formula  symmetry  case  method  remark  result  experiment
ordered Cu4Si0.5Ge0.5  P4/m  -  DFT (r2SCAN)  -  density 8.530 g/cm³; mean distance to the nearest neighbour 2.502 Å; lattice constant a 5.680 Å; lattice constant c 3.676 Å; mean distance from Ge to its 12 nearest neighbours 2.583 Å; mean distance from Si to its 12 nearest neighbours 2.536 Å  -
Sc4PtAu2Zn intermetallic  R-3m  (11-20) surface plane, 9.4 Å thick  PET-OMat-S (machine-learned potential)  -  surface energy 1.1 J/m2  -
FrCoF3  P63/mmc  neutral Fr vacancy, 30-atom cell  DFT (r2SCAN)  doubtful: the cells may be in different spin or electronic states, so their differences needn't come from the stated change  calculated widest gap near the Fermi level 1.200 eV  -
Rb5Hg19  I4/m  -  DFT (PBEsol)  -  density of states within about 0.4 eV of the Fermi level 0.356 states/eV per atom  -
LaRhGa3 intermetallic  I4mm  -  DFT (PBEsol)  -  volume 19 Å³/atom  -
WMn2Si (tungsten manganese silicide)  Fm-3m  (1 1 0) surface plane, 8.1 Å thick  PBEsol+DMFT  -  calculated band gap 0.0 eV  -
As4CdGeIn2  I-42m  (1 0 0) surface plane, 6.0 Å thick  hybrid DFT (HSE06)  -  electron affinity 4.2 eV  -
LiNbO3-type O3SnZn  -  Nb-for-Sn substitution, dopant: Nb, 25%  DFT (r2SCAN)  doubtful: the cells may be in different spin or electronic states, so their differences needn't come from the stated change  mean distance from the doped site to its 6 nearest neighbours 2.047 Å  -
Zr3RhNi2Ga3  P-62m  (10-10) surface, 6.0 Å film  r2SCAN+rVV10  -  work function 4.0 eV  -
Mg5MnPt6  Immm  neutral Pt vacancy (next to 6 Mg, 2 Mn and 4 Pt), 24-atom cell, from the pure elements  DFT (PBEsol)  -  formation energy 2.2 eV  -
Sr2Pb intermetallic  Pnma  (1 1 0) surface plane, 9.1 Å thick  DFT (r2SCAN)  -  calculated band gap 0.0 eV  -
La2Ir2O7 (lanthanum iridium oxide)  Fd-3m  N-for-O substitution (next to 4 La), 1 in every 28 substituted  DFT (PBEsol)  -  density of states within about 0.4 eV of the Fermi level 0.412 states/eV per atom  -
IOSc  C2/m  -  rVV10  -  mean electron effective mass 1.59 m_e  -
Bi2SeTe2  P21/m  (0 1 0) surface plane, 4.3 Å thick  DFT (r2SCAN)  -  electron affinity 4.6 eV  -
FeMoO4Cl  P4/nmm  sheet, 2 layers  rev-vdW-DF2  not the ground state  ionization energy 7.7 eV  -
Yb4Ni8Sn3Pb intermetallic  P4/mmm  -  hybrid DFT (HSE06)  doubtful  density of states within about 0.4 eV of the Fermi level 0.489 states/eV per atom  -
B8 BaO  -  (10-10) surface plane, 13.0 Å thick  mBEEF  -  ionization energy 2.0 eV  BaO (Fm-3m): ionisation energy 5 eV (photoemission threshold)
S4TeZr  C2/m  two-dimensional (2D) nanosheet, 1-layer-thick film  DFT (LDA)  -  electron affinity 5.0 eV  -
Sc2AsS  R-3m  (11-20) surface, 13.1 Å film  DFT (LDA)  -  calculated band gap 0.0 eV  -
Ba4AgZn3 intermetallic  Pmm2  -  hybrid DFT (HSE06)  -  density of states within about 0.4 eV of the Fermi level 0.809 states/eV per atom  -
Al2Se2S3  C2/m  -  rev-vdW-DF2  -  volume 22 Å³/atom  -
As4In7N2P  Imm2  neutral P on the In site (site 5 of 7), pure-element reservoirs, 28-atom supercell  MS1  doubtful: it includes the strain energy of another functional's geometry  formation energy 0.4 eV  -
Rb2TiBr4I2  C2/m  -  hybrid DFT (HSE06)  -  shortest distance between two atoms 2.492 Å  -
TeAsCl  P3m1  sheet, 2 layers  MS0  -  hole mass (harmonic mean over directions) 0.817 m_e  -
Ta4FeP (tantalum iron phosphide)  P4/mcc  Pt-for-Fe substitution, 1 in every 4 substituted  DFT (r2SCAN)  -  substitution energy -1.2 eV  -
CaMgGa2Al  -  (100) film, about 11 Å thick, with Ge for the outermost Al  DFT (PBEsol)  -  mean distance to the nearest neighbour 2.698 Å; height between the outermost atoms 9.059 Å; distance from a replaced site to the nearest atom of the rest of the film 2.614 Å  -
LiBa2AgP2 (lithium barium silver phosphide)  P-6m2  (11-20) surface plane, 4.4 Å thick  DFT (r2SCAN)  -  electron affinity 1.7 eV  -
Al2CuO4 spinel  -  Nb-for-Al substitution, 1 in every 8 substituted  MACE-MPA-0 (machine-learned potential)  -  substitution energy 1.0 eV  -
CO8Rb3V  Cm  neutral O monovacancy (site 4 of 6), pure-element reservoirs, 26-atom supercell  LAK  doubtful: it includes the strain energy of another functional's geometry  formation energy 4.6 eV  -
Li2RaS4Si  I-42m  -  N12  doubtful: it includes the strain energy of another functional's geometry  formation energy -1.3 eV/atom  -
BaAgGaGe2 (barium silver gallium germanide)  I-4m2  -  hybrid DFT (HSE06)  doubtful: it includes the strain energy of another functional's geometry  formation energy -0.4 eV/atom  -
LaYNi2O5 (lanthanum yttrium nickel oxide)  Pm  -  hybrid DFT (HSE06)  -  formation energy -2.5 eV/atom  -